DFT results

We ran r²SCAN on the (001) surface of orthorhombic Ho<sub>2</sub>Ni<sub>2</sub>Pb in Cmmm, orthorhombic (terminated by half a plane of Ho over Ni<sub>2</sub>Pb) and found that its surface energy is 1.45 J m-2.

When the (001) surface of scottyite (BaCu<sub>2</sub>Si<sub>2</sub>O<sub>7</sub>) (terminated by 2 O over 2 Cu) is calculated with r²SCAN, the surface energy is 1.05 J m-2.

We ran r²SCAN on the (10-10) surface of hexagonal La<sub>3</sub>WO<sub>6</sub>(BO<sub>3</sub>) in P6<sub>3</sub>, hexagonal (terminated by 2 O over O) and found that its surface energy is 1.04 J m-2.

When the (21-30) surface of hexagonal RbNiBr<sub>3</sub> (rubidium nickel tribromide) in P6<sub>3</sub>/mmc, hexagonal (terminated by half a plane of Ni over 2 Br) is calculated with r2SCAN+U+rVV10, the surface energy is 0.39 J m-2.

When the (010) surface of monoclinic Zn<sub>4</sub>MnS<sub>5</sub> in Cm, monoclinic (terminated by Zn<sub>4</sub>MnS<sub>5</sub> over Zn<sub>4</sub>MnS<sub>5</sub>) is calculated with r²SCAN, the surface energy is 0.57 J m-2.

We ran r2SCAN+rVV10 on the (001) surface of tetragonal Sr<sub>5</sub>Sb<sub>3</sub>F in I4/mcm, tetragonal (terminated by half a plane of SbF over 2 Sr) and found that its surface energy is 0.80 J m-2.

We ran r²SCAN on the (001) surface of tetragonal LaOs<sub>4</sub>B<sub>4</sub> in P4<sub>2</sub>/n, tetragonal (terminated by Os<sub>2</sub>B<sub>2</sub> over La) and found that its surface energy is 2.96 J m-2.

We ran r²SCAN on the (11-2) surface of triclinic YSc<sub>3</sub>(BO<sub>3</sub>)<sub>4</sub> in P-1, triclinic (terminated by 4 O over YSc<sub>3</sub>B<sub>4</sub>O<sub>4</sub>) and found that its surface energy is 0.93 J m-2.

We ran r²SCAN on the (11-2) surface of monoclinic CaSn(AsO<sub>4</sub>)<sub>2</sub> in C2/m, monoclinic (terminated by O over O) and found that its surface energy is 0.72 J m-2.

We ran r²SCAN on the (101) surface of orthorhombic ZnMnCrS<sub>4</sub> in Imma, orthorhombic (terminated by half a plane of Mn over Zn) and found that its surface energy is 0.63 J m-2.

When the (10-11) surface of hexagonal Bi<sub>2</sub>Si<sub>3</sub>O<sub>9</sub> in P6<sub>3</sub>/m, hexagonal (terminated by SiO over O) is calculated with r²SCAN, the surface energy is 0.73 J m-2.

We ran r2SCAN+rVV10 on the (010) surface of orthorhombic Ca<sub>2</sub>ScGaTe<sub>5</sub> in Cmc2<sub>1</sub>, orthorhombic (terminated by ScTe over Te) and found that its surface energy is 0.46 J m-2.

We ran r²SCAN on the (11-22) surface of trigonal Ti<sub>6</sub>O in P-31c, trigonal (terminated by 3 Ti over O) and found that its surface energy is 2.07 J m-2.

When the (10-10) surface of NdAuIn in P-62m (ending in Nd over Au) is calculated with r²SCAN, the surface energy is 1.21 J m-2.

We ran r2SCAN+U on the (011) surface of wolframite-type iron orthoniobate (terminated by O over Fe) and found that its surface energy is 1.09 J m-2.

When the (111) surface of cubic Dy<sub>3</sub>SnC in Pm-3m, cubic (terminated by half a plane of C over Dy<sub>3</sub>Sn) is calculated with r²SCAN, the surface energy is 1.59 J m-2.

When the (110) surface of orthorhombic Ba<sub>4</sub>Ti<sub>3</sub>O<sub>10</sub> in Fmm2, orthorhombic (terminated by half a plane of O over half a plane of O, BaO, Ti, half a plane of O and BaO) is calculated with r²SCAN, the surface energy is 1.08 J m-2.

When the (110) surface of tetragonal CuGaSnS<sub>4</sub> in I-4, tetragonal (terminated by half a plane of GaS<sub>2</sub> over CuSnS<sub>2</sub>) is calculated with r²SCAN, the surface energy is 0.70 J m-2.

We ran r²SCAN on the (110) surface of wurtzite-stannite Cu<sub>2</sub>HgGeS<sub>4</sub> in Pmn2<sub>1</sub>, orthorhombic (terminated by HgS over CuS) and found that its surface energy is 0.26 J m-2.

We ran r²SCAN on the (011) surface of orthorhombic Nd<sub>3</sub>Cu<sub>4</sub>Ge<sub>4</sub> in Immm, orthorhombic (terminated by Nd over Cu and Ge) and found that its surface energy is 1.23 J m-2.

When the (0001) surface of hexagonal Ni<sub>3</sub>In (terminated by Ni<sub>3</sub>In over Ni<sub>3</sub>In) is calculated with r²SCAN, the surface energy is 1.64 J m-2.

When the (100) surface of monoclinic BaAu<sub>2</sub>SbAs in P2<sub>1</sub>/m, monoclinic (terminated by Au over BaAuAs) is calculated with r2SCAN+rVV10, the surface energy is 0.76 J m-2.

When the (001) surface of triclinic AgFe<sub>2</sub>Mo<sub>3</sub>O<sub>12</sub> in P-1, triclinic (terminated by 2 O over O and FeO) is calculated with r2SCAN+U, the surface energy is 0.30 J m-2.

When the (111) surface of Heusler SnPd2Dy (half a layer of Dy termination above Pd) is calculated with r²SCAN, the surface energy is 1.33 J m-2.

We ran r²SCAN on the (110) surface of Ba2CuF6 in Cmce (ending in F over Ba) and found that its surface energy is 0.61 J m-2.

We ran r²SCAN on the (101) surface of tetragonal CaHf<sub>2</sub>Rh<sub>3</sub> in P4/mmm, tetragonal (terminated by half a plane of CaRh over Rh) and found that its surface energy is 1.87 J m-2.

We ran r2SCAN+rVV10 on the (100) surface of BaTeS3 in Pnma (ending in Te over 3 S) and found that its surface energy is 0.39 J m-2.

When the (01-12) surface of rhombohedral Fe<sub>3</sub>SnGe in R-3m, rhombohedral (terminated by FeGe over 2 Fe) is calculated with r²SCAN, the surface energy is 1.25 J m-2.

When the (001) surface of scheelite lutetium orthoniobate in I4<sub>1</sub>/a, tetragonal (terminated by 2 O over LuNb) is calculated with r²SCAN, the surface energy is 1.04 J m-2.

When the (0001) surface of hexagonal BaNi<sub>9</sub>P<sub>5</sub> in P6<sub>3</sub>/mmc, hexagonal (terminated by half a plane of Ba over P) is calculated with r²SCAN, the surface energy is 1.44 J m-2.

We ran r²SCAN on the (100) surface of tetragonal RhIn<sub>2</sub> in P4/mmm, tetragonal (terminated by half a plane of In over RhIn) and found that its surface energy is 0.87 J m-2.

When the (10-11) surface of rhombohedral Dy<sub>2</sub>AuAl<sub>6</sub>Si<sub>4</sub> in R-3m, rhombohedral (terminated by Dy over Al) is calculated with r²SCAN, the surface energy is 1.24 J m-2.